First-principles data

Formula  Symmetry  Case  Theory  Remark  Result
wurtzite AlN  -  Hf incorporated on the Al sublattice adjacent to Mg incorporated on the Al sublattice, charge -1, spin 1/2, about Cs symmetry, nucleus: N with 4 Al at 1.87 to 1.90 Å, 3.55 Å from the atom with the most spin  r2SCAN on HSE06 geometries  the sign means little, as η is near 1  ¹⁴N quadrupole coupling constant e²qQ/h 0.11 MHz
bixbyite In2O3  -  Zr incorporated on the In sublattice adjacent to a vacant In site, charge -1, spin 1/2, on the In site with 6 O at a mean 2.18 Å and the In site with 6 O at a mean 2.19 Å, about C1 symmetry, nucleus: In with 6 O at 2.10 to 2.27 Å, 2.22 Å from the atom with the most spin  DD-PBE0 on HSE06 geometries  this charge is never the stable one  N↑ − N↓ in the atom's Voronoi cell -0.006 electrons
a-In–Ga–Zn–O with cation ratio In:Ga:Zn = 1:3:6  -  O atom (bonded to 1 Ga and 2 Zn; 3.95 Å from the defect) at an O vacancy holding one H (charge +1; as H on metal; the missing O was bonded to 1 Ga and 3 Zn; nearest metals Ga at 1.7 Å, Zn at 2.0 Å, Zn at 2.1 Å, Zn at 2.6 Å and Zn at 3.4 Å)  DFT-r2SCAN  such values missed their lab check; a learned potential made the glass  ¹⁷O NMR quadrupolar coupling parameter C_Q 5.35 MHz; electric field gradient asymmetry parameter 0.25
a-Ga-Zn-O (cation ratio Ga:Zn = 5:1)  -  O atom (bonded to 3 Ga; 2.92 Å from the defect) at an O vacancy holding one H (charge +1; as H on metal; the missing O was bonded to 2 Ga and 1 Zn; nearest metals Ga at 1.6 Å, Zn at 2.3 Å, Ga at 2.8 Å, Ga at 2.8 Å and Ga at 3.2 Å)  DFT-r2SCAN  not checked against measurements; a learned potential made the glass; without the cell's charged background, about 0.2 eV higher per unit of positive charge; with the core hole its sign may differ  initial-state O 1s binding energy relative to the average for oxygen in the defect-free film 0.63 eV; initial-state oxygen 1s core-electron binding energy minus that of the same atom without the defect 0.12 eV
gaseous SeHF  -  name: fluorohydridoselenium  binary-encounter-Bethe (BEB) theory on G0W0 levels//ωB97X-D3(BJ)  not checked against measurements  incident electron energy at maximum ionization cross section 78 eV
a-In–Ga–Zn–O with cation ratio In:Ga:Zn = 4:1:1  -  In atom (bonded to 6 O; 3.82 Å from the defect) at interstitial H (charge +1; as a hydroxyl; nearest metals Ga at 2.7 Å, Ga at 2.7 Å, In at 2.8 Å, In at 2.8 Å and In at 3.0 Å)  LAK on r2SCAN geometries  such values missed their lab check, which had only other elements; a learned potential made the glass  ¹¹⁵In NQCC (C_Q) -137 MHz
intact Si–O bond near the interface of monoclinic-phase HfO2(001) on amorphous SiO2  -  0.6 Å into the amorphous SiO2 from interface 1, total charge 0, reaction: Si-O + HF → Si-F + H-O  HISS  one path at one site in one model; the bonds that change differ from those named; an end point may not be fully relaxed; not checked against measurements  energy of the initial state with respect to the neutral site plus free HF -0.32 eV; energy at the top of the minimum-energy path relative to the unreacted neutral site and isolated HF 1.57 eV; E_FS − E(site⁰) − E(HF, gas) 0.45 eV
ZrC  #225  Hf diffusion by exchange with a vacancy, substituting for Zr, as a complex with a vacant Zr site  RPBE on r2SCAN geometries  not checked against measurements; a lower resting form isn't counted  vacancy–solute binding energy, positive for attraction 0.01 eV
α-quartz SiO2(10-10) with 7.6 vicinal silanols per nm²  -  band of the antisymmetric Si-O stretch of O bonded to two Si (one mode per cell) at the reacting site after the step O-H* + SiMe3(NMe2) → O-SiMe3* + HNMe2, 1.3 nm² cell  rev-vdW-DF2  such values missed their lab check in r2SCAN+rVV10; the product may have lower forms  harmonic vibrational wavenumber ν̃ 972 cm^-1
a-In-Ga-O (cation ratio In:Ga = 3:1)  -  In atom (bonded to 6 O; 3.85 Å from the defect) at an O vacancy holding one H (charge -1; as H on metal; the missing O was bonded to 3 In and 1 Ga; nearest metals In at 1.9 Å, In at 2.0 Å, Ga at 2.1 Å, In at 2.7 Å and Ga at 3.7 Å)  DFT-r2SCAN  such values missed their lab check, which had only other elements; a learned potential made the glass; it may ionize in a larger cell; metals trap two of the electrons, and in HSE06 such forms are almost never as stable as charge +1; the sign means little, as η is near 1  ¹¹⁵In NQCC (C_Q) 114 MHz; electric field gradient asymmetry parameter 0.95
homogeneous gas reaction in which AlHF2 and SiH4 swap ligands to yield AlH2F and SiH3F  -  -  CCSD(T)//ωB97X-D3(BJ)  not checked against measurements  ΔH_rxn at 298 K 63.5 kJ/mol
a-In–Ga–Zn–O with cation ratio In:Ga:Zn = 5:1:6  -  O atom (neighbours Zn at 1.90 Å (which has 3 O), Zn at 1.91 Å (3 O), Zn at 1.98 Å (5 O), In at 2.23 Å (5 O); 3.08 Å from the defect) at an O vacancy (charge +2; the missing O was bonded to 4 Zn; nearest metals Zn at 2.5 Å, Zn at 2.6 Å, Zn at 2.6 Å, Zn at 2.9 Å and Zn at 3.0 Å), broadened by 1 eV, energy scale aligned to the experimental peak of ZnO  r2SCAN with half a core hole  not checked against measurements; a learned potential made the glass  absolute height of the 1st of 4 peaks in the oxygen K-edge absorption spectrum 0.92 Mb; O K-edge XANES peak height (absolute cross section, 2nd of 4 peaks) 0.96 Mb; oxygen K-edge X-ray absorption cross section at peak 3 of 4 0.85 Mb; oxygen K-edge X-ray absorption cross section at peak 4 of 4 0.62 Mb
Hf(NMe2)4 adsorbed on hydroxylated monoclinic ZrO2(-111), with 2.3 terminal OH, 2.3 bridging OH and 2.3 H2O per nm²  -  coverage 0.75 per nm², reacted: HfC8H25N4 (with H from the surface, on O and Zr)  ωB97M-V//r2SCAN+rVV10  not checked against measurements; other products may be lower  ΔE_ads, reactive, from the gas phase (exothermic < 0) -3.61 eV
zinc-blende GaAs  F-43m  Ga on As's site next to Ga on As's site, charge 0, spin 1, about Cs symmetry, nucleus: Ga with 4 As at 2.45 to 2.47 Å, 6.13 Å from the atom with the most spin  DFT-HSE06  the ground state is unsure; the isotropic part lacks core polarization  ⁶⁹Ga A-tensor eigenvalue of least magnitude 19.5 MHz; gallium-69 hyperfine parameter along the principal axis of second-strongest coupling 20.1 MHz; ⁶⁹Ga principal hyperfine coupling constant (largest in magnitude) 39.2 MHz
dissociation of adsorbed Al(CH3)2Cl into Al(CH3)2* and Cl* on the Al/Ir-terminated (110) surface of IrAl at a Cl precoverage of 7.8 nm⁻²  -  slab cell with a surface area of 1.02 nm²  harmonic transition-state theory on optB88-vdW//rev-vdW-DF2  the same calculation in rev-vdW-DF2 missed its lab check on clean surfaces' barriers; the layer rearranges into a higher form than its reference, and a lower one may exist; no saddle was found on the path; may be too fast, as any rise to the separated fragments isn't counted  log10 of the reactive sticking probability at 300 °C, assuming no blocking by the layer -24.9
a single Hf adatom at a B step (with a triangular microfacet) of Al(111)  -  -  transition-state theory on RPBE with r2SCAN+rVV10's prefactor  the same calculation in r2SCAN+rVV10 missed its lab check on barriers; the adatom is metastable, as it's lower once it enters or rearranges the surface; only a scale, as the barrier is under 3 kT  intralayer hop rate per path on the terrace, 400 °C 1e+11 s⁻¹
amorphous In-Ga-Zn oxide (In:Ga:Zn = 2:1:3)  -  O atom (bonded to 2 In and 2 Zn; 3.08 Å from the defect) at an O vacancy holding two H (charge +2; as one H on metal and a hydroxyl; the missing O was bonded to 3 In and 1 Zn; nearest metals In at 2.0 Å, Zn at 2.3 Å, In at 2.4 Å, In at 2.8 Å and Zn at 2.8 Å)  HSE06 on r2SCAN geometries  such values missed their lab check; a learned potential made the glass  ¹⁷O NMR quadrupolar coupling parameter C_Q -2.34 MHz
ordered Hf0.5Zr0.5O2  #7  W incorporated on the Hf sublattice, polar orthorhombic phase, Hf and Zr in alternate (001) planes, charge +1, spin 1/2, about C1 symmetry, nucleus: Zr with 7 O at 2.03 to 2.28 Å, 3.49 Å from the atom with the most spin  PBEsol on HSE06 geometries  hardly checked against measurements for such a metal; the isotropic part is numerically unsure by about 3 MHz; the isotropic part lacks core polarization  isotropic ⁹¹Zr HFCC -9.80 MHz
bare (010) face of beta-Ga2O3  -  surface Ga atom (bonded to 3 O, and to N of the adsorbate; 0.1 Å above the adsorbate-free surface's top heavy atom) beside reacted SiH(NMe2)3 (split into C4H12N2Si (on Ga and O), H (on Ga) and C2H6N (on Ga)), coverage = 0.73/nm2  PBEsol ΔSCF on r2SCAN+rVV10 geometries  its lab check passed, but had no case like this; the surface is metastable, as it has a lower form; its calibration, in a metal, may not carry over; other products may be lower  BE(Ga 2p3/2) relative to E_vac of the surface prior to adsorption (single-line experimental calibration) 1122.60 eV
dangling bond on an N atom bonded to two Si and one Ga, near Si3N4/polar-Al0.25Ga0.75N interfaces  -  1.4 Å into the amorphous Si3N4 from interface 1, the metal face, (0001), of Al0.25Ga0.75N against Si3N4, total charge 0, reaction: N-H + H′2 → N-H′ + HH′  DFT-r2SCAN  one path at one site in one model; not checked against measurements  E_IS − [E(neutral passivated site) + E(H2, gas)] 0.46 eV; product-state energy referenced to the isolated neutral passivated defect and gaseous H2 0.46 eV
hydroxylated (-111) surface of monoclinic HfO2 with 2.3 terminal and 2.3 bridging OH groups per nm²  -  surface O atom (bonded to Hf, and to Hf of the adsorbate; accepting an H bond from O; level with the adsorbate-free surface's top heavy atom) beside the adsorbed product of the step O-Hf(NEtMe)3* + O → O-Hf(NEtMe)2(NMeCHMe)* + OH (earlier: Hf(NEtMe)4 binds at O-H and loses NEtMe as HNEtMe), coverage = 0.76/nm2  PBEsol ΔSCF on r2SCAN+rVV10 geometries  its lab check passed, but had no case like this; the product may have lower forms  BE(O 1s) relative to E_vac of the surface prior to adsorption (single-line experimental calibration) 535.11 eV; O 1s binding energy shift relative to the substrate peak -0.24 eV
the aqueous cleavage of the Zr-N bond of Zr(OH)3-NHZr(OH)3 (a cluster model of the oxidised surface of a nitride of Zr) by water  -  3 further explicit waters, in pure water, hydrolysis  ωB97M-V/C-PCM//B3LYP-D4  this method missed its lab check; the change with temperature is unreliable; rough, as its top isn't a saddle; the metal has fewer neighbors than in many solids, so may react far more easily than its film; the metal may hold too few waters; ωB97M-V's barriers on metals are below measured ones; forms with a further bridge, which can be much lower, were left out  log10 of the per-bond transition state theory rate in s⁻¹ at 80 °C in pure H2O 2.7; log10 of the per-bond transition state theory rate in s⁻¹ at 160 °C in pure H2O 4.4
the reaction Ti(C6H6)2* → Ti(cyclo[CCHCHCHCHCH])(C6H6)* + H* on Si-terminated C54-TiSi2(111) precovered with 8.8 Cl per nm²  -  1.82 nm² cell  RPBE//rev-vdW-DF2  the surface itself rearranges; an adsorbed state may be short-lived; the layer has a lower arrangement that the search missed; the barrier may be far too high, as the path may not begin at the reactant's lowest pose; the layer rearranges into a higher form than its reference, and a lower one may exist; may include a further rebuilding of the surface; only an estimate, as no saddle converged  energy barrier for the surface reaction from the adsorbed initial state 1.84 eV
Cu3Al  #59  free-standing (100) slab, 1.26 nm thick,, [010] transport at 300 K, 6 atomic layers, axes labelled so that a is shorter than b  RPBE on rescaled r2SCAN geometries  not checked against measurements  conductance per unit width in the ballistic limit (Fermi energy shifted by -0.2 eV) 14.6 G₀/nm; conductance per unit width in the ballistic limit (Fermi energy shifted by -0.1 eV) 14.5 G₀/nm; conductance per unit width in the ballistic limit (Fermi energy shifted by +0.1 eV) 14.5 G₀/nm; conductance per unit width in the ballistic limit (Fermi energy shifted by +0.2 eV) 15.4 G₀/nm